Calculated properties

Au₂Ag₂In (C2/m) by r²SCAN => volume 18.2 Å³ per atom